Computed values

- bare monoclinic-phase ZrO2 (-111) substrate, surface Zr atom (bonded to 6 O, and to Cl of the adsorbate; 0.9 Å below the adsorbate-free surface's top heavy atom) beside the adsorbed product of the step MoO2Cl2 → MoO2Cl* + Cl*, coverage 0.75 × 10¹⁴ cm⁻²: r²SCAN+rVV10 (remark: the product may have lower forms) distance from Zr to its nearest bonded O neighbour 2.04 Å, longest Zr–O bond length 2.43 Å, substrate–adsorbate bond distance d(Zr–Cl) 2.98 Å